First-principles data

At the rev-vdW-DF2 level, a 3-layer stack of WS2 in AbA BaB AbA stacking (sites lettered from the bottom, anions in capitals) (remark: not checked against measurements) shows a mean electrostatic potential at layer 2's atoms minus layer 1's (from the bottom) of 8.0 mV and a mean electrostatic potential at layer 3's atoms minus layer 2's (from the bottom) of -8.0 mV.
At the HSE06 on r²SCAN+rVV10 geometries level, a 3-layer stack of BN in Ab Bc Ab stacking (sites lettered from the bottom, anions in capitals) (remark: not checked against measurements) shows a mean electrostatic potential at layer 2's atoms minus layer 1's (from the bottom) of 127.7 mV and a mean electrostatic potential at layer 3's atoms minus layer 2's (from the bottom) of -127.7 mV.
According to r²SCAN+rVV10, a nanosheet of MoS₂ with 5 layers arranged as AbA BcB AbA BaB AcA (sites lettered from the bottom, anions in capitals) (remark: not checked against measurements) has a mean electrostatic potential at layer 2's atoms minus layer 1's (from the bottom) of -46.0 mV, an electron transfer upward from layer 1 to layer 2 of 1.70 ×10¹² cm⁻², a mean electrostatic potential at layer 3's atoms minus layer 2's (from the bottom) of 54.5 mV, an electron transfer upward from layer 2 to layer 3 of -1.78 ×10¹² cm⁻², a mean electrostatic potential at layer 4's atoms minus layer 3's (from the bottom) of -0.3 mV and an electron transfer upward from layer 3 to layer 4 of 0.00 ×10¹² cm⁻².
At the r²SCAN+rVV10 level, a 5-layer stack of WSe2 in AbA BaB AcA BaB AbA stacking (sites lettered from the bottom, anions in capitals) (remark: not checked against measurements) shows a mean electrostatic potential at layer 2's atoms minus layer 1's (from the bottom) of 6.8 mV, an electron transfer upward from layer 1 to layer 2 of -0.11 ×10¹² cm⁻², a mean electrostatic potential at layer 3's atoms minus layer 2's (from the bottom) of -46.4 mV, an electron transfer upward from layer 2 to layer 3 of 1.46 ×10¹² cm⁻², a mean electrostatic potential at layer 4's atoms minus layer 3's (from the bottom) of 46.4 mV and an electron transfer upward from layer 3 to layer 4 of -1.46 ×10¹² cm⁻².